Simulation summary

compound; case; functional; remark; rising-edge energy at 0.25 Mb in the O K-edge absorption spectrum [eV]; O K-edge XAS centroid (528–548 eV) [eV]; energy of the 1st of 4 peaks in the oxygen K-edge X-ray absorption spectrum [eV]; O K-edge absorption peak energy (2nd of 4 peaks) [eV]; energy position of peak 3 of 4 in the O K-edge absorption spectrum [eV]; 4th peak energy in O K-XANES (of 4 peaks) [eV]
low-density amorphous structure of InGaZnO4 at 4.75 grams per cubic centimetre; O atom (neighbours Ga at 1.82 Å (which has 4 O), In at 2.08 Å (5 O), In at 2.18 Å (5 O)), defect-free, quenched sample 1, 1 eV broadening, energy scale calibrated to ZnO's measured peak; LAK with a full core hole on r²SCAN geometries; "such values missed their lab check; a learned potential made the glass"; 531.38; 538.52; 532.7; 534.6; 538.5; 542.7